Computed values

According to ωB97M-V/SMD//B3LYP-D4, the intermediate in the aqueous cleavage of the Si-O bond of Si(OH)2-O in the ring Si(OH)2O(SiH2O)2 (a cluster model of strained SiO2) by F⁻ with NH4⁺ (3 further explicit waters, etchant at 1 mol/L, its parts already together, associative path; at this point: adduct) has a Wiberg bond order between the central Si and the leaving O of 0.50, an intrinsic atomic orbital (IAO) charge on the Si center of 1.90 e, a net atomic charge of the leaving O from IAO population analysis of -1.03 e and a Si–F Wiberg index for the newly created bond of 0.49.

At the ωB97M-V/SMD//B3LYP-D4 level, the first transition state in the aqueous cleavage of the Si-O bond of Si(OH)3-OSiH3 (a cluster model of SiO2) by OH⁻ (6 further explicit waters, etchant at 1 mol/L, associative path; at this point: Si-O forms and H transfer) shows a Wiberg bond order between the central Si and the leaving O of 0.65, an intrinsic atomic orbital (IAO) charge on the Si center of 1.89 e, a net atomic charge of the leaving O from IAO population analysis of -1.03 e and a Si-O Wiberg bond order (forming bond) of 0.23.